First-principles data

According to DFT-PBEsol, PtFe₃ (space group Pm3̄n, cubic) has a mean density of states in a window of roughly ±0.4 eV centred on E_F of 0.884 states/eV per atom, a spin polarization around the Fermi energy of -42.98 % and a maximum local spin moment of 2.720 μ_B. In experiments on PtFe3 (ordered fcc, Pm-3m), the ordered moment is 2.7 μB (for Fe).

According to DFT-HSE06, a neutral In-on-Sn antisite defect (In_Sn) in Sn₄In₂PdSr₂ (space group I4/mmm, tetragonal) (36-atom cell) has a mean density of states in a window of roughly ±0.4 eV centred on E_F of 0.421 states/eV per atom.

At the DFT-PBEsol level, a (001)-oriented rock-salt strontium polonide surface (10.1 Å film) shows an EA of 2.71 eV.

According to r2SCAN+rVV10, Si substituting for C in tetragonal YC2 (space group I4/mmm) (1 in 16) has a ΔE_sub of 1.93 eV.